rhombohedral Sr$_{6}$MgPt$_{7}$F$_{42}$ (space group R-3) by r²SCAN0 → volume per atom 15.5 Å3/atom
Na6Sn2(BO3)4(SO4) (space group Fd-3) by r2SCAN → magnetic moment 0.00 μB per atom
La3SnC (space group Pnma) by r2SCAN (remark: the magnetic order is undecided) → max. atomic moment 0.06 μ_B, volume magnetization μ$_{0M}$ 0.04 T, abs(P(E$_{F}$)) 29 %
V2O5·3H2O (space group C2) by HSE06 → theoretical direct gap E$_{g}$^dir 1.69 eV
CuAsTe (space group P213) by r2SCAN → bulk elastic modulus 74 GPa
monoclinic RbNaLiTlF$_{6}$ (space group C2/c) by r2SCAN → electron polaron level depth (E$_{CBM}$ − ε$_{pol}$) 3.47 eV, self-trapping energy E$_{ST}$ for electrons 1.50 eV, self-trapping energy of a metal- or metalloid-centered electron polaron 1.50 eV
trigonal Be$_{7}$H$_{12}$F$_{2}$ (space group P3$_{2}$) by r2SCAN → modulus of rigidity 26 GPa, elastic modulus (E) 59 GPa
orthorhombic yttrium oxycarbonate (space group Cmcm) by r²SCAN+D4 → modulus of rigidity 58 GPa, elastic modulus (E) 152 GPa
triclinic Be$_{4}$HgPo$_{3}$Te$_{2}$ (space group P1) by r2SCAN → volume per atom 26.3 Å3/atom
B2AsP (space group P3m1) by HSE06 → theoretical direct gap E$_{g}$^dir 3.28 eV, theoretical energy gap including spin-orbit interaction 1.64 eV
orthorhombic Ba$_{2}$Bi$_{2}$O$_{5}$ (space group Pbam) by HSE06 → theoretical band gap E$_{g}$ 1.69 eV
Cu2S (space group P6322) by PET-MAD corrected by r²SCAN, by classical dynamics → Cu diffusion activation energy E$_{a}$ (pristine crystal, MD with a DFT-corrected MLIP) 0.20 eV, log D$_{tr}$ (or upper bound) for Cu in the ideal lattice at T = 600 K -5.04 log₁₀ of cm²/s
weberite-type Y$_{3}$TaO$_{7}$ (space group C222$_{1}$) by r2SCAN → theoretical band gap E$_{g}$ 4.08 eV
tetragonal dysprosium diselenide (space group P4/nmm) by r2SCAN → modulus of rigidity 40 GPa, elastic modulus (E) 104 GPa
rhombohedral Pd$_{7}$Sc$_{2}$Nb$_{12}$Mo$_{8}$Se$_{8}$S$_{32}$ (space group R3m), (0001) face by r2SCAN → E$_{surf}$ 0.04 J m⁻²
cubic strontium orthogermanate (space group Fd-3m) by r2SCAN → formation energy per atom -2.48 eV per atom
ZrSiTe (space group P4/nmm) by r²SCAN+rVV10 → formation energy per atom -0.92 eV per atom
AgSb2O6 (space group C2/c) by HSE06 → theoretical band gap E$_{g}$ 2.00 eV
monoclinic ZnSc$_{4}$Hf(AsO$_{4}$)$_{6}$ (space group Cm), neutral O vacancy, O-rich by r2SCAN → energy of formation 2.17 eV
hexagonal ZrMo$_{3}$N$_{6}$ (space group P6$_{3}$/mcm), (0001) face by r2SCAN → E$_{surf}$ 1.32 J m⁻²
tetragonal LiBaMgAlGeN$_{4}$ (space group I-4) by r2SCAN → volume per atom 12.8 Å3/atom
triclinic NaLiBe$_{3}$O$_{4}$ (space group P-1) by r2SCAN → volume per atom 7.8 Å3/atom
monoclinic Cs$_{2}$RbBi$_{2}$Ta$_{3}$O$_{12}$ (space group P2$_{1}$/m) by r²SCAN+rVV10 → modulus of rigidity 20 GPa, elastic modulus (E) 51 GPa
rhombohedral SnV$_{2}$I$_{6}$ (space group R3m) by r²SCAN+rVV10 → volume per atom 35.0 Å3/atom